First-principles data

monoclinic Mg8 Pd1 Zn2 (C2/m); r2SCAN; permittivity at 633 nm (ε1): -27; permittivity at 633 nm (ε2): 21
orthorhombic Ag3 Ga1 Y1 (Pmmn); r2SCAN; permittivity at 633 nm (ε1): -1.9; permittivity at 633 nm (ε2): 12
L12 ScGa3; r2SCAN; permittivity at 633 nm (ε1): -7.4; permittivity at 633 nm (ε2): 39
rhombohedral Mo3 Sb2 Ti3 (R32); r2SCAN; permittivity at 633 nm (ε1): 6.3; permittivity at 633 nm (ε2): 33
hexagonal Hf4 N3 Zn1 (P6_3/mmc); r2SCAN; permittivity at 633 nm (ε1): -5.6; permittivity at 633 nm (ε2): 18
trigonal Cu1 Ni1 Sb2 (P-3m1); r2SCAN; permittivity at 633 nm (ε1): -16; permittivity at 633 nm (ε2): 20
cubic Ga1 Sn1 Zn4 (F-43m); r2SCAN; permittivity at 633 nm (ε1): -49; permittivity at 633 nm (ε2): 18
tetragonal Fe1 Ga1 Ti2 (P4/mmm); r2SCAN; permittivity at 633 nm (ε1): 4.9; permittivity at 633 nm (ε2): 23
IrGe2 (Pnnm); r2SCAN; permittivity at 633 nm (ε1): 7.0; permittivity at 633 nm (ε2): 9.5
rhombohedral Ag4 Ge1 P10 (R3m); r2SCAN; permittivity at 633 nm (ε1): 14; permittivity at 633 nm (ε2): 7.1
rhombohedral Au4 Ca1 Cu1 Mg2 (R-3m); r2SCAN; permittivity at 633 nm (ε1): -18; permittivity at 633 nm (ε2): 14
hexagonal Au3 In6 Sr2 (P-62m); r2SCAN; permittivity at 633 nm (ε1): -6.4; permittivity at 633 nm (ε2): 20